Calculated properties

According to r2SCAN meta-GGA, GaInTiZn in Pmmm has a bulk modulus K of 104 GPa.
At the r²SCAN shifted to the HSE06 gap level, Cs₂H₄Zn in Pnma shows a n_∞ of 1.75, an ion-clamped dielectric constant of 3.05, a real refractive index (589 nm) of 1.79, an optical anisotropy Δn in the long-wavelength limit of 0.001, an optical birefringence at 589 nm of 0.002 and a constringence of 24.
According to r2SCAN meta-GGA, La2MoTe3O12 in Pnma has an elastic stiffness constant C11 of 81.0 GPa, an elastic stiffness constant C12 of 40.6 GPa, an elastic stiffness constant C13 of 38.2 GPa, an elastic stiffness constant C22 of 114 GPa, an elastic stiffness constant C23 of 31.0 GPa and an elastic stiffness constant C33 of 69.1 GPa.
According to r2SCAN meta-GGA, Ag₅Pd₄Pt in P1̄ has a volume of 16.0 Å^3/atom.
According to r2SCAN meta-GGA, Cu₂GePdSe₄ in I4̄2m has a per-atom electron population of the occupied Cu(3d) states of 9.7, a normalized first moment of the occupied Cu 3d projected density of states about E_F of -2.47 eV, a per-atom electron population of the occupied Pd(4d) states of 9.1, a normalized first moment of the occupied Pd 4d projected density of states about E_F of -2.44 eV, a per-atom electron population of the occupied Ge(4s) states of 1.4 and a normalized first moment of the occupied Ge 4s projected density of states about E_F of -9.75 eV.
At the r²SCAN+rVV10 level, AgTi4Te8 in F-43m shows a volume of 28.1 Å^3/atom.
At the r2SCAN meta-GGA level, Mg3RhBi in Pm shows a per-atom electron population of the occupied Rh(4d) states of 8.9, a normalized first moment of the occupied Rh 4d projected density of states about E_F of -2.14 eV, a per-atom electron population of the occupied Bi(6s) states of 1.9, a normalized first moment of the occupied Bi 6s projected density of states about E_F of -11.31 eV, a per-atom electron population of the occupied Bi(6p) states of 4.2 and a normalized first moment of the occupied Bi 6p projected density of states about E_F of -3.11 eV.
According to r²SCAN+U, CsFeMo2O8 in P-3m1 has a m_h* (ab plane) of 4.2 m0.